Computed values

According to PBEsol, intermetallic MnRh5Cu2 [I4/mmm] ((100) in-plane biaxial strain of +0.8%) has a DOS near EF (about ±0.2 eV) of 0.991 states/eV per atom, a DOS spin polarization near EF of 24.96 %, a maximum spin magnetic moment on a single atom of 2.432 Bohr magnetons, an E_strain of 1.789 meV per atom and an average in-plane stress (σxx + σyy)/2 (tensile > 0) of 2.674 GPa.
At the MS-PBEl level, the lead cadmium tin selenide Pb2Cd3SnSe6 [P3m1] shows a strong optical absorption onset E_onset at 10 μm⁻¹ of 1.259 eV, a R at 589 nm of 49.59 %, a n(589 nm) of 4.865, a k at 589 nm of 2.051, a n(193 nm) of 1.083 and a k at 193 nm of 1.441.
Experimentally, unstrained Cu2ZnGeS4 (phase not stated) has a refractive index of 2.65 (at 886 nm, at photon energy 1.4 eV). According to r²SCAN, stannite copper zinc germanium sulfide (+3% axial strain along [001] at fixed cross-section) has a strong optical absorption onset E_onset at 10 μm⁻¹ of 1.801 eV, a R at 589 nm of 26.55 %, a n(589 nm) of 2.959, a k at 589 nm of 0.665, a n(193 nm) of 2.543 and a k at 193 nm of 1.526.
According to evGW@r2SCAN, the lead zirconium tin oxide Pb2ZrSnO6 [Pmm2] has a calculated lowest direct bandgap of 4.013 eV.